Computed values

| compound | space group | system | method | remark | result |
|---|---|---|---|---|---|
| TiMoSTe₃ | P3m1 | neutral antisite sulfur on the molybdenum sublattice (SMo), 54-atom cell | rVV10 | doubtful | total magnetization of the cell 0.001 μB |
| Cs2RbAsF6 | Fm-3m | Pb substituting for As, 1 in 4 | AM05 | doubtful: the moment doesn't fit the electron count, so bands are partly filled on this k-mesh | total magnetization of the cell 0.751 μB; maximum local spin moment 0.221 μB |
| TaNb2CrN2 | P4/nmm | Ni substituting for Cr, 1 in 8 | DFT-PBEsol | - | substitution energy 0.94 eV |
| Sr-Al compound Sr₃Al₁₁ | Immm | - | BEEF-vdW | - | electronic DOS in a window of about ±0.4 eV centered on the Fermi energy 0.393 states/eV per atom |